Computed values

crystal, space group, method, ΔH_mix relative to AgZn (Pm-3m) and CdZn (Pm-3m) [meV/atom]
cubic AgCdZn2, Fm-3m, PET-OMat-S (machine-learned potential), -0.650